compound, system, functional, remark, "band velocity relative to the undoped band's (corrected for the array's band folding, at the Fermi surface)", spectral weight kept by the unfolded band (at the Fermi surface) [%], share of the band on P (at the Fermi surface) [%], share of the band on the replaced atom before doping (at the Fermi surface) [%]
3C-SiC (F-43m) with P on 3.12% of the Si sites (1.5×10²¹ cm⁻³), "periodic array of neutral dopants, at the undoped r2SCAN lattice, no spin-orbit coupling", r2SCAN meta-GGA, not checked against measurements, 0.99, 97, 5.6, 2.3